First-principles data

## Y4Mo4O11 in Pbam
r2SCAN+U results
formation energy of a surface O vacancy: 4.79 eV